With DFT-PBE, we obtain for TiW<sub>3</sub>Al<sub>2</sub>C<sub>2</sub> (space group P3m1) a density of states within about 0.4 eV of the Fermi level of 0.451 states/eV per atom.
Calculations on Ta<sub>2</sub>NbN<sub>3</sub> (space group P-6m2) with DFT-PBEsol yield a density of states within about 0.4 eV of the Fermi level of 0.267 states/eV per atom.
Calculations on CdTe<sub>5</sub> (space group Pmna) with PBEsol+D3(BJ) yield a density of states within about 0.4 eV of the Fermi level of 0.510 states/eV per atom.
With revPBE, we obtain for NbMoN2 (space group Cm) a density of states within about 0.4 eV of the Fermi level of 0.379 states/eV per atom.
Calculations on Co<sub>3</sub>NiSi<sub>8</sub> (space group C2/m) (uniaxial strain ε = -2.4% along [001]) with DFT-PBEsol yield a density of states within about 0.4 eV of the Fermi level of 0.263 states/eV per atom, an energy relative to the unstrained cell of 4.932 meV/atom and a uniaxial stress, positive in tension of -5.340 GPa.
With DFT (LDA), we obtain for In4AlGa3N7Sb (space group Pm) a density of states within about 0.4 eV of the Fermi level of 0.077 states/eV per atom.
With DFT (LDA), we obtain for PtSSe (space group P3m1) a density of states within about 0.4 eV of the Fermi level of 0.225 states/eV per atom.
Calculations on Co5Ru3Si2Ge2 (space group Pmm2) with DFT-PBE yield a density of states within about 0.4 eV of the Fermi level of 1.220 states/eV per atom, a spin polarisation near the Fermi level of -8.69 % and a largest spin moment on one atom of 0.370 μB.
Calculations on CrNbO<sub>4</sub> (space group Cmmm) (spin-paired calculation) with DFT-r2SCAN (remark: doubtful) yield a density of states within about 0.4 eV of the Fermi level of 1.019 states/eV per atom.
With WC, we obtain for VMoSSeTe<sub>2</sub> (space group P3m1) (pressurized to 0.5 GPa) a density of states within about 0.4 eV of the Fermi level of 0.368 states/eV per atom, a spin polarisation near the Fermi level of -21.60 % and a largest spin moment on one atom of 0.657 μB.
With DFT-PBE, we obtain for Fe (space group I4/mmm) a density of states within about 0.4 eV of the Fermi level of 1.285 states/eV per atom and a largest spin moment on one atom of 1.566 μB. Experiment gives Fe (γ (fcc)) an ordered moment of 0.7 μB (for Fe, precipitates in fcc copper, 1.5-4.6 K, neutron diffraction).
Calculations on Al<sub>6</sub>NP<sub>3</sub>Sb<sub>2</sub> (space group P3m1) with PBE+D3(BJ) yield a density of states within about 0.4 eV of the Fermi level of 0.088 states/eV per atom.
Calculations on ZrMo<sub>3</sub>Se<sub>3</sub>Te<sub>5</sub> (space group Pm) (+2.25% biaxial strain in (001), no Poisson relaxation) with DFT-r2SCAN yield a density of states within about 0.4 eV of the Fermi level of 0.466 states/eV per atom.
Calculations on skutterudite-type NiSb<sub>3</sub> with DFT-PBEsol yield a density of states within about 0.4 eV of the Fermi level of 0.493 states/eV per atom.
With DFT-PBE, we obtain for Ti<sub>4</sub>CN<sub>3</sub> (space group Pmmm) a density of states within about 0.4 eV of the Fermi level of 0.363 states/eV per atom.
Calculations on Pt8GeSi7 (space group Cm) (+0.5% biaxial strain in the (010) plane) with LAK yield a density of states within about 0.4 eV of the Fermi level of 0.245 states/eV per atom.
With DFT-PBE, we obtain for Pb<sub>2</sub>MnCdO<sub>4</sub> (space group P4/mmm) a density of states within about 0.4 eV of the Fermi level of 0.122 states/eV per atom and a largest spin moment on one atom of 2.620 μB.
With DFT (LDA), we obtain for MoReS<sub>2</sub>Te<sub>2</sub> (space group Pm) (remark: doubtful: the average over energy may be far from the value at the Fermi level itself, and can even change the other way) a density of states within about 0.4 eV of the Fermi level of 0.227 states/eV per atom.
With DFT-r2SCAN, we obtain for VMo3Ge4Si4 (space group Imm2) (+2.4% biaxial strain in the (001) plane) a density of states within about 0.4 eV of the Fermi level of 0.283 states/eV per atom, an energy relative to the unstrained cell of 20.03 meV/atom and a mean in-plane stress, positive in tension of 9.046 GPa.
Calculations on WGe<sub>2</sub>SiO<sub>8</sub> (space group Imm2) (pressurized to 4 GPa) with DFT-r2SCAN yield a density of states within about 0.4 eV of the Fermi level of 0.162 states/eV per atom.
Calculations on HfVTiN<sub>3</sub> (space group P-3m1) (33% unlike-species pairs, P-3m1 ordering) with DFT-PBE yield a density of states within about 0.4 eV of the Fermi level of 0.525 states/eV per atom.
Calculations on HfTiCu<sub>2</sub>Ge<sub>2</sub> (space group I4mm) with PBE+SOC yield a density of states within about 0.4 eV of the Fermi level of 0.375 states/eV per atom.
With DFT-PBEsol, we obtain for CaHfFe<sub>4</sub> (space group P-6m2) (ferromagnetic order) a density of states within about 0.4 eV of the Fermi level of 0.999 states/eV per atom, a spin polarisation near the Fermi level of -3.04 % and a largest spin moment on one atom of 1.659 μB.
With DFT-PBE, we obtain for Nb<sub>4</sub>CN<sub>3</sub> (space group Fmm2) a density of states within about 0.4 eV of the Fermi level of 0.348 states/eV per atom.